Simulation summary

We ran r2SCAN on Sc3Hf2TaCo6 (Cmmm) (on the lattice of Sc3Hf2TaIr6) and found that its mean density of states in a window of roughly ±0.4 eV centred on E_F is 0.446 states/eV per atom, its spin polarization near the Fermi level is 45.26 %, its arithmetic mean of the Voigt and Reuss shear moduli is 63.81 GPa, its isotropic Young's modulus in the Voigt–Reuss–Hill (VRH) scheme is 155.1 GPa, its highest spin moment of any atom is 1.382 μ_B and its Hill-averaged Poisson ratio is 0.215. We ran HSE06+D3(BJ) on Hf2Zr2S5Te3 (#6) (-3.6% strain along the [001] axis, no transverse cell relaxation) and found that its mean density of states in a window of roughly ±0.4 eV centred on E_F is 0.103 states/eV per atom. When SnSe2 (#61) is calculated with WC, the mean density of states in a window of roughly ±0.4 eV centred on E_F is 0.357 states/eV per atom. We ran rVV10 on Nb2WReS8 (Pmm2) (Pmm2 order with 0% unlike pairs) and found that its mean density of states in a window of roughly ±0.4 eV centred on E_F is 0.503 states/eV per atom. We ran PBEsol on Zr3Fe8Zn (#160) (ferromagnetically ordered) and found that its mean density of states in a window of roughly ±0.4 eV centred on E_F is 0.883 states/eV per atom, its spin polarization near the Fermi level is -10.55 % and its highest spin moment of any atom is 1.705 μ_B. We ran PBEsol on MnFeCoNi (#47) and found that its mean density of states in a window of roughly ±0.4 eV centred on E_F is 1.334 states/eV per atom and its highest spin moment of any atom is 2.326 μ_B. We ran r2SCAN on Hf3ZrPd4Ge4 (#8) (uniaxial strain ε = -1% along [100]) and found that its mean density of states in a window of roughly ±0.4 eV centred on E_F is 0.239 states/eV per atom, its elastic strain energy is 0.943 meV atom⁻¹ and its uniaxial stress σ (positive in tension) is -1.726 GPa. When Mg2Sc2Pd3Pt9 (#42) is calculated with HSE06, the mean density of states in a window of roughly ±0.4 eV centred on E_F is 0.630 states/eV per atom. When Ga2Al3O8 (#12) is calculated with SG4, the mean density of states in a window of roughly ±0.4 eV centred on E_F is 0.392 states/eV per atom. When Sc4CSeS2 (#2) (biaxially strained by +2.4% in the (001) plane, cell otherwise fixed) is calculated with PBEsol, the mean density of states in a window of roughly ±0.4 eV centred on E_F is 0.347 states/eV per atom, the elastic strain energy is 15.08 meV atom⁻¹ and the average in-plane stress (σ_xx + σ_yy)/2 (tensile > 0) is 5.750 GPa. When Sr3Ru2S7 (#139) is calculated with PBEsol, the mean density of states in a window of roughly ±0.4 eV centred on E_F is 0.800 states/eV per atom. When Sc6Zn6SnSi2 (#12) is calculated with r2SCAN, the mean density of states in a window of roughly ±0.4 eV centred on E_F is 0.636 states/eV per atom. When Cr2TiW2N5 (#187) (P-6m2 ordering, 10% unlike pairs) is calculated with PBEsol, the mean density of states in a window of roughly ±0.4 eV centred on E_F is 0.615 states/eV per atom, the spin polarization near the Fermi level is 12.52 %, the highest spin moment of any atom is 0.947 μ_B and the relative energy taking the P3m1 atomic ordering with 10% unlike-species pairs as zero is -0.532 meV atom⁻¹. When unstrained MnN (θ, tetragonally distorted rocksalt, I4/mmm) is measured, the ordered moment is 3.3 μB (for Mn, 298 K, neutron powder diffraction). We ran r2SCAN on MnN (#139) (biaxially strained by +2% in the (001) plane, cell otherwise fixed) and found that its mean density of states in a window of roughly ±0.4 eV centred on E_F is 0.295 states/eV per atom, its highest spin moment of any atom is 3.527 μ_B, its orbital contribution to the magnetic moment of the most magnetic element is -0.006 μ_B, its elastic strain energy is 10.58 meV atom⁻¹ and its average in-plane stress (σ_xx + σ_yy)/2 (tensile > 0) is 8.448 GPa. When PtNiGe2 (#6) ((100) plane strained biaxially by -1.2%) is calculated with r2SCAN, the mean density of states in a window of roughly ±0.4 eV centred on E_F is 0.310 states/eV per atom, the elastic strain energy is 3.341 meV atom⁻¹ and the average in-plane stress (σ_xx + σ_yy)/2 (tensile > 0) is -2.932 GPa. When Hf3TaAu8 (Immm) is calculated with r2SCAN+SOC, the mean density of states in a window of roughly ±0.4 eV centred on E_F is 0.370 states/eV per atom. We ran WC on Ni2AgPb (#225) and found that its mean density of states in a window of roughly ±0.4 eV centred on E_F is 0.639 states/eV per atom. When VCrC (#162) (cell parameters taken from VCrN) is calculated with r2SCAN+rVV10, the mean density of states in a window of roughly ±0.4 eV centred on E_F is 0.649 states/eV per atom. We ran r2SCAN on ScV2B6 (#194) and found that its mean density of states in a window of roughly ±0.4 eV centred on E_F is 0.294 states/eV per atom and its relative energy taking the P6/mmm atomic ordering with 50% unlike-species pairs as zero is -4.473 meV atom⁻¹. We ran BLYP on NbAg4 (#12) and found that its mean density of states in a window of roughly ±0.4 eV centred on E_F is 0.814 states/eV per atom. We ran r2SCAN on Cd2Ga2Sn3 (#2) and found that its mean density of states in a window of roughly ±0.4 eV centred on E_F is 0.408 states/eV per atom and its relative energy taking the P-1 atomic ordering with 50% unlike-species pairs as zero is -0.001 meV atom⁻¹. When V2P (#62) is calculated with r2SCAN, the mean density of states in a window of roughly ±0.4 eV centred on E_F is 0.747 states/eV per atom. When Ba2RuFeO6 (#123) (P4/mmm ordering, 33% unlike pairs) is calculated with PBEsol, the mean density of states in a window of roughly ±0.4 eV centred on E_F is 0.505 states/eV per atom, the spin polarization near the Fermi level is -0.60 % and the highest spin moment of any atom is 3.166 μ_B. We ran vdW-DF on W2Pt2S6TeSe (#8) and found that its mean density of states in a window of roughly ±0.4 eV centred on E_F is 0.348 states/eV per atom. We ran r2SCAN+D3(BJ) on Nb3Mo13 (Amm2) (-2.4% biaxial strain in the (001) plane) and found that its mean density of states in a window of roughly ±0.4 eV centred on E_F is 0.512 states/eV per atom, its elastic strain energy is 24.86 meV atom⁻¹ and its average in-plane stress (σ_xx + σ_yy)/2 (tensile > 0) is -11.25 GPa. We ran r2SCAN+rVV10+SOC on IrPdNi4Ge4Si2 (#107) ((100) plane strained biaxially by +2.4%) and found that its mean density of states in a window of roughly ±0.4 eV centred on E_F is 0.466 states/eV per atom. We ran r2SCAN+rVV10 on TiMo3V2N6 (#156) and found that its mean density of states in a window of roughly ±0.4 eV centred on E_F is 0.460 states/eV per atom. When Cr2HfZr2S8 (#12) is calculated with r2SCAN, the mean density of states in a window of roughly ±0.4 eV centred on E_F is 0.199 states/eV per atom, the spin polarization near the Fermi level is 63.11 % and the highest spin moment of any atom is 3.605 μ_B. We ran LDA on TiRhP (#62) (cell parameters taken from ZrRhP) and found that its mean density of states in a window of roughly ±0.4 eV centred on E_F is 0.513 states/eV per atom. We ran v2-sregTM on PdCu4 (#84) and found that its mean density of states in a window of roughly ±0.4 eV centred on E_F is 0.320 states/eV per atom. We ran PBEsol on Ba3SrFe2Se9 (#156) (remark: not the ground state) and found that its mean density of states in a window of roughly ±0.4 eV centred on E_F is 0.693 states/eV per atom and its highest spin moment of any atom is 2.753 μ_B. When TaSn4S6Se4 (#156) is calculated with HSE06+D3(BJ), the mean density of states in a window of roughly ±0.4 eV centred on E_F is 0.123 states/eV per atom.